According to LAK on r2SCAN geometries, O-doped SiGe (F-43m, 7.3×10²⁰ cm⁻³, 3.12% of Si sites substituted) (chemically ordered alloy, ordered neutral dopants, lattice constants fixed at pristine r2SCAN values, dopant site symmetry 3m, SOC neglected) (remark: not checked against measurements; another form is close in energy, and other methods may prefer it) has a calculated mean energy of the second-lowest impurity band in the gap above the valence band edge of 0.92 eV, a calculated second-lowest gap impurity band minimum relative to the VBM of 0.52 eV, a calculated top of the second-lowest impurity band in the gap above the valence band edge of 1.07 eV, a filled fraction of the second-lowest in-gap dopant band of 0.0 %, a share on O of the second-lowest impurity band in the gap of 5 % and an O neighbor projection of the second-lowest in-gap impurity band of 47 %.